Calculated properties

formula; symmetry; case; theory; density of states within about 0.2 eV of the Fermi energy [states/eV per atom]; largest on-site spin moment [Bohr magnetons]
LaCo2; No. 227; antiferromagnetic order between adjacent (001) planes; OFR2; 1.248; 0.009